Calculated properties

formula; symmetry; case; method; remark; electron affinity χ [eV]
(001) tetragonal Bi₂PdFeZr₂ surface; I4̄2d, no. 122; FePd-terminated, with Zr₂Bi₂ beneath, from the bulk band edges; HSE; -; 3.36
(110) monoclinic disodium disilicate surface; P2₁/c, no. 14; O-terminated, with Na₂O₃ beneath, from the bulk band edges; r²SCAN; -; 1.94
(110) orthorhombic sodium aurate surface; Cmcm, no. 63; Na-terminated, with 2 O beneath, from the bulk band edges; HSE; -; 2.87
(011̄2) rhombohedral BaNi₃V₂O₁₀H₂ surface; R3̄m, no. 166; H-terminated, with a half layer of Ni and O beneath, from the bulk band edges; r2SCAN+U; -; 2.76
(011̄2) delafossite copper scandium oxide surface; R3̄m, no. 166; O-terminated, with CuSc beneath, from the bulk band edges; r²SCAN; -; 2.36
(010) monoclinic ScNiLa₂O₆ surface; P2₁/c, no. 14; O-terminated, with O and La₂NiScO₂ beneath, from the bulk band edges; r2SCAN+U; -; 4.91
(001) triclinic calcium carbonate surface; P1̄, no. 2; O-terminated, with O and CaC beneath, from the bulk band edges; r²SCAN; -; 1.06
(100) orthorhombic scandium tungstate surface; -; O-terminated, with O and WO beneath, from the bulk band edges; r²SCAN; -; 4.06
(101̄4) rhombohedral Mg₂SeS surface; R3̄m, no. 166; Mg₂SeS-terminated, with Mg₂SeS beneath, from the bulk band edges; HSE; -; 2.64
(110) monoclinic CrBiO₄F surface; C2/m, no. 12; terminated by a half layer of O, with a half layer of O and Cr beneath, from the bulk band edges; HSE; -; 5.73
(100) monoclinic Na₃InP₂O₈ surface; C2/m, no. 12; terminated by a half layer of O, with Na beneath, from the bulk band edges; HSE; -; 2.76
(021) orthorhombic YLaTe₃ surface; Cmcm, no. 63; terminated by a half layer of Y, with Te beneath, from the bulk band edges; HSE; -; 4.78
(210) cubic GaIn₃Sb₄ surface; P4̄3m, no. 215; terminated by a half layer of InGa, with Sb beneath, from the bulk band edges; HSE; -; 4.24
Na3NiH5; Cmcm; (111) surface, ending in Na over Na, from the bulk band edges; r²SCAN; -; 1.66
(213̄4) rhombohedral RhLa₃O₆ surface; R3̄, no. 148; RhLa3O6-terminated, with RhLa3O6 beneath, from the bulk band edges; r²SCAN; -; 1.54
(100) cubic AlGa₃P₄ surface; P4̄3m, no. 215; terminated by a half layer of Ga, with 2 P beneath, from the bulk band edges; r²SCAN; -; 3.35
(010) monoclinic MoSmO₄F surface; P2₁/c, no. 14; O-terminated, with O beneath, from the bulk band edges; HSE; 4f levels left out; 4.56
(110) monoclinic CdAg₂SiSeS₃ surface; Cm, no. 8; terminated by a half layer of Cd, with S beneath, from the bulk band edges; HSE; -; 4.24
(110) monoclinic Y₁₃Gd₃O₂₄ surface; C2, no. 5; Y-terminated, with GdY₂O₆ beneath, from the bulk band edges; r²SCAN; -; 0.55
(011) cotunnite-type calcium difluoride surface; -; F-terminated, with F and Ca beneath, from the bulk band edges; HSE; -; -0.19
Zn2SeS; P3m1; (10-10) surface, ending in ZnSe over ZnS, from the bulk band edges; HSE; -; 3.79
(011̄) triclinic Au₂Sb₃Xe₂F₁₉ surface; P1̄, no. 2; terminated by a half layer of F, with F, a half layer of F and Sb beneath, from the bulk band edges; r2SCAN+rVV10; -; 7.72
(101̄1) trigonal barium nickel niobate surface; P3̄m1, no. 164; terminated by a half layer of NiO₂, with BaO beneath, from the bulk band edges; HSE; -; 1.94
Ni(BF4)F; C2/c; (110) surface, ending in F over B, F and F, from the bulk band edges; r2SCAN+U; -; 5.07
(100) monoclinic RbVO₂(SeO₄)·3H₂O surface; P2₁, no. 4; H-terminated, with O and O beneath, from the bulk band edges; r²SCAN; -; 4.02
(112) CuAu-ordered Ga₂SbAs surface; P4̄m2, no. 115; Ga₂SbAs-terminated, with Ga₂SbAs beneath, from the bulk band edges; r2SCAN+rVV10; -; 4.45
As2O5; P41212; (100) surface, ending in O over O and As, from the bulk band edges; r²SCAN; -; 7.44
(101) orthorhombic TiBi₂O₅ surface; Pnma, no. 62; terminated by a half layer of O, with O, Ti, a half layer of O and Bi beneath, from the bulk band edges; r²SCAN; -; 3.66
(001) monoclinic FeCaBaF₇ surface; P2/c, no. 13; terminated by 3 F, with Ba beneath, from the bulk band edges; r2SCAN+U; -; 3.46
(010) orthorhombic MgLa₂O₄ surface; Cmce, no. 64; O-terminated, with La beneath, from the bulk band edges; r²SCAN; -; 0.88
(010) orthorhombic Mn₃Ba₄O₁₀ surface; Cmce, no. 64; BaO-terminated, with Mn beneath, from the bulk band edges; HSE; -; 0.97
(100) tetragonal Cd₄MgTe₅ surface; I4̄m2, no. 119; Cd4MgTe5-terminated, with Cd4MgTe5 beneath, from the bulk band edges; r2SCAN+rVV10; -; 4.16